Computed values

reaction [CrF4(H2O)2]⁻ + F⁻ ⇌ [CrF5(H2O)]²⁻ + H2O in aqueous solution / ωB97M-V/SMD//B3LYP-D4 with 12 explicit outer waters (remark: this method missed its lab check; the method's mean absolute error on like measurements is 1.8 log units) / log₁₀ K_bind (25 °C) -1.5 / standard molar Gibbs energy of reaction at 25 °C 8.4 kJ/mol